First-principles data

compound & case & theory & remark & result \\
\hline
reaction Mo(CH2CHCH2)Cp(CO)2* → Mo(CH2CHCH2)(CO)2* + (Cp)* on Mo(321) precovered with 6.6 CO per nm² & supercell area of 1.67 nm² & harmonic transition-state theory on r2SCAN+rVV10//rev-vdW-DF2 & the same calculation in rev-vdW-DF2 missed its lab check on clean surfaces' barriers; the barrier may be far too high, as the path may not begin at the reactant's lowest pose; the path may rise further; any barrier to entering the layer is left out; only an estimate, as no saddle converged; may be too fast, as any rise to the separated fragments isn't counted & log₁₀ of the reaction probability per gas-surface collision at 300 °C, without blocking by the layer 0.0 \\
reaction Si2Cl6* → SiCl2SiCl3* + Cl* on Si-terminated IrSi(011) (axes b < a < c) precovered with 3.8 PF3 per nm² & supercell area of 1.57 nm² & harmonic transition-state theory on RPBE//rev-vdW-DF2 & the saddle has no imaginary mode on a rigid slab; the saddle is mainly another motion than the bond's breaking; may be too fast, as any rise to the separated fragments isn't counted & log₁₀ of the reaction probability per gas-surface collision at 300 °C, without blocking by the layer -27.3 \\
the reaction Rh(CH2CHCHCH2)(Cp)* → Rh(CH2CHCCH2)(Cp)* + H* on Rh(111) precovered with 7.6 CO per nm² & 1.57 nm² cell & harmonic transition-state theory on optB88-vdW//rev-vdW-DF2 & the same calculation in rev-vdW-DF2 missed its lab check on clean surfaces' barriers; may be too fast, as any rise to the separated fragments isn't counted & log₁₀ of the reaction probability per gas-surface collision at 300 °C, without blocking by the layer 0.0 \\
reaction Sc(acac)3* → Sc(acac)2* + acac* on Al/Sc-terminated Al3Sc(111) precovered with 10.3 Sc per nm² & 2.03 nm² cell, acac: acetylacetonate & harmonic transition-state theory on rev-vdW-DF2 & this method missed its lab check on clean surfaces' barriers; the saddle has no imaginary mode on a rigid slab; may be too fast, as any rise to the separated fragments isn't counted & log10 γ at 300 °C, γ = reaction probability per gas-surface collision 0.0 \\
the reaction Ir(C2H4)2(Cp)* → Ir(cyclo[CCHCHCHCH])(C2H4)2* + H* on Ir(111) precovered with 5.0 O per nm² & 1.61 nm² cell & harmonic transition-state theory on optB88-vdW//rev-vdW-DF2 & the same calculation in rev-vdW-DF2 missed its lab check on clean surfaces' barriers; the barrier may be too low, as DFT didn't follow the whole path; any barrier to entering the layer is left out; no saddle, as the path falls straight to the products; may be too fast, as any rise to the separated fragments isn't counted & log₁₀ of the reaction probability per gas-surface collision at 300 °C, without blocking by the layer 0.0 \\
the reaction SiH3N(CH3)2* → SiH2N(CH3)2* + H* on Si-terminated TaSi2(10-12) precovered with 17.7 Ta per nm² & 1.53 nm² cell & harmonic transition-state theory on rev-vdW-DF2 & this method missed its lab check on clean surfaces' barriers; the layer has a lower arrangement that the search missed; may be too fast, as any rise to the separated fragments isn't counted & log10 γ at 300 °C, γ = reaction probability per gas-surface collision 0.0 \\
the reaction (CH3)2NNH2* → N(CH3)2* + NH2* on Ru(0001) precovered with 2.9 tmm per nm² & 1.02 nm² cell, tmm: trimethylenemethane & harmonic transition-state theory on RPBE//rev-vdW-DF2 & any barrier to entering the layer is left out; may be too fast, as any rise to the separated fragments isn't counted & log₁₀ of the reaction probability per gas-surface collision at 300 °C, without blocking by the layer -24.2 \\
reaction Ni(tmeda)Cl2* → Ni(CH3N(CH2)CH2CH2N(CH3)CH3)Cl2* + H* on Ni/Si-terminated NiSi(111) precovered with 3.9 I per nm² & 1.54 nm² cell, tmeda: tetramethylethylenediamine & harmonic transition-state theory on RPBE//rev-vdW-DF2 & the barrier may be too high, as the path starts above the reactants' lowest state; the barrier may be too low, as DFT didn't follow the whole path; any barrier to entering the layer is left out; may be too fast, as any rise to the separated fragments isn't counted; may be bound too weakly, as this method favours another spin & log₁₀ of the reaction probability per gas-surface collision at 300 °C, without blocking by the layer -25.1 \\
reaction Mo(PF3)6* → Mo(PF3)5* + PF3* on Si-terminated tetragonal MoSi2(112) precovered with 1.8 PF3 per nm² & supercell area of 1.65 nm² & harmonic transition-state theory on r2SCAN+rVV10//rev-vdW-DF2 & the same calculation in rev-vdW-DF2 missed its lab check on clean surfaces' barriers; counts from the reactant's rearranged layer; may be too fast, as any rise to the separated fragments isn't counted & log₁₀ of the reaction probability per gas-surface collision at 300 °C, without blocking by the layer -9.5 \\
the reaction SiH3N(CH3)2* → N(CH3)2* + SiH3* on Co/Si-terminated CoSi(100) precovered with 4.3 PF3 per nm² & 1.17 nm² cell & harmonic transition-state theory on RPBE//rev-vdW-DF2 & only an estimate, as no saddle converged; may be too fast, as any rise to the separated fragments isn't counted & log₁₀ of the reaction probability per gas-surface collision at 300 °C, without blocking by the layer -35.8 \\
reaction Cu(iPr-amd)* → Cu(CH3CH(CH2)NC(CH3)NCH(CH3)CH3)* + H* on Al-terminated θ-CuAl2(001) precovered with 2.7 CH3CH(CH2)CH3 per nm² & 1.83 nm² cell, iPr-amd: N,N'-diisopropylacetamidinate & harmonic transition-state theory on optB88-vdW//rev-vdW-DF2 & the same calculation in rev-vdW-DF2 missed its lab check on clean surfaces' barriers; the surface itself rearranges; counts from the reactant's rearranged layer; the search may have missed a lower arrangement of the layer; may be too fast, as any rise to the separated fragments isn't counted & log₁₀ of the reaction probability per gas-surface collision at 300 °C, without blocking by the layer 0.0 \\
decomposition of MoF5* to MoF4* + F* over silicon-terminated Mo3Si(110) with preadsorbed molybdenum (17.7 atoms/nm²) & supercell area of 1.35 nm² & harmonic transition-state theory on r2SCAN+rVV10//rev-vdW-DF2 & the same calculation in rev-vdW-DF2 missed its lab check on clean surfaces' barriers; may be too fast, as any rise to the separated fragments isn't counted; further bonds break past the saddle & log10 γ at 300 °C, γ = reaction probability per gas-surface collision 0.0 \\
decomposition of Al(CH3)2Cl* to Al(CH3)Cl* + CH3* on CO-covered Al/Ni-terminated NiAl(110) at 8.5 CO/nm² & supercell area of 0.94 nm² & harmonic transition-state theory on r2SCAN+rVV10//rev-vdW-DF2 & the same calculation in rev-vdW-DF2 missed its lab check on clean surfaces' barriers; the barrier may be too high, as the path starts above the reactants' lowest state; any barrier to entering the layer is left out; may be too fast, as any rise to the separated fragments isn't counted & log₁₀ of the reaction probability per gas-surface collision at 300 °C, without blocking by the layer -7.9 \\
Si2Cl6* scission to SiCl2SiCl3* + Cl* over Ni-terminated δ-phase Ni2Si (100) (lattice axes b < a < c) carrying 1.9 preadsorbed PF3 per nm² & supercell area of 1.05 nm² & harmonic transition-state theory on optB88-vdW//rev-vdW-DF2 & the same calculation in rev-vdW-DF2 missed its lab check on clean surfaces' barriers; any barrier to entering the layer is left out; may be too fast, as any rise to the separated fragments isn't counted & log₁₀ of the reaction probability per gas-surface collision at 300 °C, without blocking by the layer 0.0 \\
decomposition of Si3H8* to SiH3SiH2SiH2* + H* over silicon-terminated NbSi2(10-12) with preadsorbed chlorine (9.1 atoms/nm²) & supercell area of 1.53 nm² & harmonic transition-state theory on r2SCAN+rVV10//rev-vdW-DF2 & the same calculation in rev-vdW-DF2 missed its lab check on clean surfaces' barriers; the layer has a lower arrangement that the search missed; the surface itself rearranges; the layer rearranges into a higher form than its reference, and a lower one may exist; the search may have missed a lower arrangement of the layer; may include a further rebuilding of the surface; the barrier may be far too high, as the top wasn't joined to the reactant; getting through the layer probably has a higher barrier; no saddle, as the path falls straight to the products; further bonds break past the saddle & log₁₀ of the reaction probability per gas-surface collision at 300 °C, without blocking by the layer -8.3 \\
dissociation of SiH3Cl* into SiH2Cl* and H* on the Si-terminated (112) surface of tetragonal WSi2 precovered with 14.5 Si/nm² & supercell area of 1.24 nm² & harmonic transition-state theory on r2SCAN+rVV10//rev-vdW-DF2 & the same calculation in rev-vdW-DF2 missed its lab check on clean surfaces' barriers; the surface itself rearranges; the layer rearranges into a lower form than its reference; the search may have missed a lower arrangement of the layer & log10 γ at 300 °C, γ = reaction probability per gas-surface collision -1.4 \\
reaction Ru(chd)(CO)3* → Ru(chd)(CO)2* + CO* on Al-terminated RuAl(100) precovered with 14.9 Al per nm² & 1.61 nm² cell, chd: 1,3-cyclohexadiene & harmonic transition-state theory on rev-vdW-DF2 & this method missed its lab check on clean surfaces' barriers; the saddle has no imaginary mode on a rigid slab; the layer is metastable; may be too fast, as any rise to the separated fragments isn't counted & log10 γ at 300 °C, γ = reaction probability per gas-surface collision 0.0 \\
the reaction SiCl4* → SiCl3* + Cl* on Si-terminated MnP-type RhSi(011) (axes b < a < c) precovered with 10.1 F per nm² & 1.58 nm² cell & harmonic transition-state theory on r2SCAN+rVV10//rev-vdW-DF2 & the same calculation in rev-vdW-DF2 missed its lab check on clean surfaces' barriers; the layer has a lower arrangement that the search missed; the saddle has no imaginary mode on a rigid slab; the surface itself rearranges; counts from the reactant's rearranged layer; the top may be too high, as its layer is in a higher form than the reactant's; may include a further rebuilding of the surface; the saddle is mainly another motion than the bond's breaking; may be too fast, as any rise to the separated fragments isn't counted & log₁₀ of the reaction probability per gas-surface collision at 300 °C, without blocking by the layer -19.2 \\
reaction Al(CH3)2Cl* → Al(CH3)Cl* + CH3* on Al/Rh-terminated RhAl(110) precovered with 5.9 Cl per nm² & supercell area of 1.01 nm² & harmonic transition-state theory on optB88-vdW//rev-vdW-DF2 & the same calculation in rev-vdW-DF2 missed its lab check on clean surfaces' barriers; the barrier may be too high, as the path starts above the reactants' lowest state; the layer rearranges into a higher form than its reference, and a lower one may exist; may be too fast, as any rise to the separated fragments isn't counted & log₁₀ of the reaction probability per gas-surface collision at 300 °C, without blocking by the layer -0.9 \\
the reaction Ta(CH3)3Cl2* → Ta(CH3)3Cl* + Cl* on Al-terminated Al3Ta(110) precovered with 7.2 Cl per nm² & 1.4 nm² cell & harmonic transition-state theory on optB88-vdW//rev-vdW-DF2 & the same calculation in rev-vdW-DF2 missed its lab check on clean surfaces' barriers; the layer has a lower arrangement that the search missed; the barrier may be far too high, as the path may not begin at the reactant's lowest pose; the surface itself rearranges; counts from the reactant's rearranged layer; may include a further rebuilding of the surface; only an estimate, as no saddle converged; may be too fast, as any rise to the separated fragments isn't counted & log₁₀ of the reaction probability per gas-surface collision at 300 °C, without blocking by the layer -11.6 \\
Ti(CH3)Cl3* → Ti(CH2)Cl3* + H* on Si-terminated C54-TiSi2(111) with 10.3 Cl/nm² preadsorbed & supercell area of 1.36 nm² & harmonic transition-state theory on optB88-vdW//rev-vdW-DF2 & the same calculation in rev-vdW-DF2 missed its lab check on clean surfaces' barriers; the layer has a lower arrangement that the search missed; the surface itself rearranges; counts from the reactant's rearranged layer; the top may be too high, as its layer is in a higher form than the reactant's; may include a further rebuilding of the surface; may be too fast, as any rise to the separated fragments isn't counted & log₁₀ of the reaction probability per gas-surface collision at 300 °C, without blocking by the layer -15.3 \\
decomposition of SiH3N(CH3)2* to SiH2N(CH3)2* + H* over silicon-terminated CoSi2(111) with preadsorbed cobalt (5.4 atoms/nm²) & supercell area of 1.12 nm² & harmonic transition-state theory on rev-vdW-DF2 & this method missed its lab check on clean surfaces' barriers; no saddle was found on the path; may be too fast, as any rise to the separated fragments isn't counted & log10 γ at 300 °C, γ = reaction probability per gas-surface collision 0.0 \\
TiF4* dissociation to TiF3* + F* on the (110) face of Al-terminated Al3Ti carrying 7.1 CH3 per nm² & supercell area of 1.4 nm² & harmonic transition-state theory on r2SCAN+rVV10//rev-vdW-DF2 & the same calculation in rev-vdW-DF2 missed its lab check on clean surfaces' barriers; the layer has a lower arrangement that the search missed; counts from the reactant's rearranged layer; the top may be too high, as its layer is in a higher form than the reactant's; the search may have missed a lower arrangement of the layer; the layer is metastable; may be too fast, as any rise to the separated fragments isn't counted & log₁₀ of the reaction probability per gas-surface collision at 300 °C, without blocking by the layer 0.0 \\
reaction Pt(CH3)3(Cp)* → Pt(CH2)(CH3)2(Cp)* + H* on Si-terminated PtSi(011) (axes b < a < c) precovered with 3.8 N(CH3)2 per nm² & supercell area of 1.58 nm² & harmonic transition-state theory on RPBE//rev-vdW-DF2 & may be too fast, as any rise to the separated fragments isn't counted & log₁₀ of the reaction probability per gas-surface collision at 300 °C, without blocking by the layer -27.1 \\
the reaction NiCp(NO)* → Ni(NO)* + (Cp)* on Si-terminated NiSi2(111) precovered with 7.8 H per nm² & 1.15 nm² cell & harmonic transition-state theory on RPBE//rev-vdW-DF2 & the layer rearranges into a higher form than its reference, and a lower one may exist; the path may rise further; only an estimate, as no saddle converged; may be too fast, as any rise to the separated fragments isn't counted & log₁₀ of the reaction probability per gas-surface collision at 300 °C, without blocking by the layer -25.8 \\